ordered Mg₀.₅Zn₀.₅Se [R3m] was studied in RPBE+U, where its softest optical mode frequency at q = 0 (negative if unstable) equals 55.37 1/cm.